DFT results

RPBE predicts that Sc migration along the Σ5 (310)[001] symmetric tilt grain boundary in fcc Rh (remark: the same calculation in r2SCAN missed its lab check) has an energy of the substitutional Sc above the most stable state of Sc there of 0.00 eV, an energy of the pair of substitutional Sc and a vacancy on Rh sites above the most stable state of Sc there of 1.10 eV and an energy of the Sc interstitial or interstitialcy above the most stable state of Sc there of 0.84 eV.